DFT results

## Mg2PdTe2 (I-42d, no. 122)
r2SCAN meta-GGA results
formation energy: -0.84 eV/atom

## NbXeF7 (P21/c, no. 14)
r2SCAN+rVV10 results
formation energy: -2.46 eV/atom

## Y7Cu16Sc8GaTe32 (P1, no. 1)
HSEsol results
formation energy: -0.97 eV/atom

## KCa6O6(O2) (P21/c, no. 14)
r2SCAN+U results
formation energy: -2.79 eV/atom

## Ru2GaAlSi (I4mm, no. 107)
r2SCAN meta-GGA results
formation energy: -0.62 eV/atom

## Sc3Ir2Au2 (I4/mmm, no. 139)
r2SCAN meta-GGA results
formation energy: -0.95 eV/atom

## ZnHf4S8 (F-43m)
r2SCAN meta-GGA results
formation energy: -1.66 eV/atom

## AgIn15Sn16O56 (R-3m, no. 166)
r2SCAN meta-GGA results
formation energy: -1.70 eV/atom

## LuIrAl4GeSi (R3m, no. 160)
r2SCAN meta-GGA results
formation energy: -0.61 eV/atom

## GdO (P3m1, no. 156)
r2SCAN meta-GGA results
formation energy: -3.02 eV/atom

## Cs36TlBr39 (Pmm2)
r2SCAN+rVV10 results
formation energy: -1.96 eV/atom

## LiMgCl3 (R3c, no. 161)
r2SCAN+rVV10 results
formation energy: -2.17 eV/atom

## Mg6Zn14UTe3O32 (C2, no. 5)
HSE06 hybrid DFT results
formation energy: -1.84 eV/atom

## CsLiBa2La4NF15 (Cmmm)
r2SCAN+rVV10 results
formation energy: -3.99 eV/atom

## MgIn2S4 (Pnma)
r2SCAN+rVV10 results
formation energy: -1.03 eV/atom

## CdZn2I5 (C2/m, no. 12)
r2SCAN+rVV10 results
formation energy: -0.60 eV/atom